DFT results

- TiPdB (titanium palladium boride) (space group Cmcm): r2SCAN density of states at the Fermi level 0.46 per eV per atom